First-principles data

When a body-centered tetragonal In (101)/monoclinic Pd5B2 (100) junction is calculated with r2SCAN+rVV10, the interface separation energy is 2.77 J/m² and the shortest film–substrate distance is 2.72 Å.

We ran r2SCAN+rVV10 on 2L-HfSiTe and found that its normal stiffness Kn is 44.8 GPa/nm, its interlayer shear stiffness is 30.7 GPa/nm and its spacing between the closest atomic planes of the two layers is 3.09 Å.

We ran r2SCAN+rVV10 on a bcc Na (100)/hexagonal Zr5Ge3 (10-10) junction and found that its interface separation energy is 1.16 J/m², its shortest film–substrate distance is 2.91 Å and its work function difference (Na minus Zr5Ge3) is -0.964 eV.

When a hexagonal Sr (10-11) contact to cubic TiPtGe (100) is calculated with r2SCAN+rVV10 with HSE06 band edges (remark: this method failed a lab check: a barrier's change between two metals on one substrate), the n-type Schottky barrier is 0.987 eV and the p-type Schottky barrier is 0.517 eV.

We ran r2SCAN+rVV10 with HSE06 band edges on a rhombohedral PtTe (0001) contact to trigonal CaZn2As2 (0001) (remark: this method failed a lab check: a barrier's change between two metals on one substrate) and found that its n-type Schottky barrier is 1.37 eV and its p-type Schottky barrier is -0.160 eV.

We ran r2SCAN with hybrid band edges on a-Zr0.6Be0.4O1.6 on 4H-SiC (remark: a learned potential made the glass) and found that its valence-edge offset (barrier for holes) is 2.34 eV.

When AlAs/InP on In0.5Al0.5P(110) is calculated with HSE06 + SOC, the conduction-band edge of InP above that of AlAs is -0.264 eV, the valence-band edge of AlAs above that of InP is -0.343 eV, the calculated band gap of AlAs is 1.99 eV and the calculated band gap of InP is 1.38 eV.

We ran r2SCAN+rVV10 on P6/mmm ZrB2(10-11) on Pmmn CuTe(001) and found that its interface separation energy is 0.843 J/m², its shortest film–substrate distance is 2.38 Å and its work function difference (ZrB2 minus CuTe) is -0.569 eV.

We ran r2SCAN+rVV10 on an orthorhombic MoO3 (100)/cubic Si (100) junction, lattice match 3 and found that its shortest film–substrate distance is 1.59 Å and its interfacial dipole shift is 2.10 eV.

We ran r2SCAN+rVV10 on a hexagonal ZnO (11-20)/cubic ZnS (100) junction and found that its interface separation energy is 1.41 J/m², its shortest film–substrate distance is 1.92 Å and its interfacial dipole shift is 0.408 eV.

When P-3m1 Ag2F(01-11) on Cmce FeSi2(110) is calculated with r2SCAN+rVV10 (remark: this method failed a lab check: work of separation), the interface separation energy is 2.07 J/m².

When a monoclinic SrAl4O7 (110)/rhombohedral Ba2NF (01-12) junction is calculated with r2SCAN+rVV10, the interface separation energy is 1.39 J/m², the shortest film–substrate distance is 1.72 Å and the interfacial dipole shift is 1.07 eV.

When a SnSe (100) (Pnma)/hexagonal CdS (10-10) junction is calculated with r2SCAN+rVV10, the interface separation energy is 0.431 J/m², the shortest film–substrate distance is 2.76 Å and the interfacial dipole shift is -0.770 eV.

When a rhombohedral YI3 (0001)/trigonal CaMg2Bi2 (0001) junction is calculated with r2SCAN+rVV10, the interface separation energy is 0.236 J/m², the shortest film–substrate distance is 3.17 Å and the interfacial dipole shift is -0.144 eV.

We ran r2SCAN+rVV10 on a tetragonal Sr2TiO4 (110)/tetragonal CuInS2 (101) junction and found that its interface separation energy is 1.15 J/m², its shortest film–substrate distance is 2.10 Å and its interfacial dipole shift is -1.60 eV.

When 1L-GaS/1L-SnSe2 is calculated with r2SCAN+rVV10 with HSE06 band edges (remark: this method failed a lab check: barrier for holes), the valence-band edge of SnSe2 above that of GaS is 0.324 eV.